Calculated properties

[r²SCAN on HSE06 geometries] zinc blende SiC, Mo_Si, 3C polytype, charge 0, spin 1, about Td symmetry, nucleus: C with 4 Si at 1.88 to 1.89 Å, 4.78 Å from the atom with the most spin, mean of 12 alike (remark: in a test radical the isotropic part was over 25% off the all-electron value): ¹³C isotropic hyperfine parameter a_iso = 2.35 MHz, ¹³C anisotropic hyperfine parameter b (A∥ = a + 2b) = 0.27 MHz
[PBEsol on HSE06 geometries] C (Fd-3m), Al on C's site next to B on C's site, charge -1, spin 1/2, about C3v symmetry, nucleus: C with 4 C at 1.52 to 1.55 Å, 2.28 Å from the atom with the most spin, mean of 3 alike: ¹³C isotropic hyperfine parameter a_iso = 36.6 MHz, ¹³C anisotropic hyperfine parameter b (A∥ = a + 2b) = 4.58 MHz, Voronoi spin population of the atom = 0.040 electrons